{"compound": "Cs2AgGaF6", "space_group": "R-3m, #166", "method": "the Bethe-Salpeter equation for an X-ray absorption spectrum (on r2SCAN's bands)", "remark": "at one of F's 2 sites", "F K-edge XANES first-peak cross section (BSE) [Mb]": 0.77}